Task: estimate the PET-OMat-S (machine-learned potential) result for Ta₂CrRh₉ [P3̄m1].
Answer: incompressibility 239 GPa

Task: estimate the PET-OMAD-S (machine-learned potential) result for W₄Cu [I4/m].
Answer: incompressibility 260 GPa

Task: estimate the MACE-MPA-0 (machine-learned potential) result for Cu₂FeI₄ [I4̄2m].
Answer: incompressibility 17 GPa

Q: What does PBEsol give for BaRhPO₆ [P312]?
A: The incompressibility is 119 GPa.

Q: What does PBEsol give for ordered Sn₀.₅Si₀.₅O₂ [P222₁]?
A: The incompressibility is 27 GPa.

Task: estimate the PET-MAD-S 1.6 (machine-learned potential) result for NaLiAgSb [F4̄3m].
Answer: incompressibility 40 GPa

Q: What does PET-OMat-S (machine-learned potential) give for Zr₃CoNi₂Si₃ [P6̄2m]?
A: The incompressibility is 155 GPa.

Task: estimate the SevenNet-0 (machine-learned potential) result for Sr₂Ag₂Se₃ [C2/m].
Answer: incompressibility 41 GPa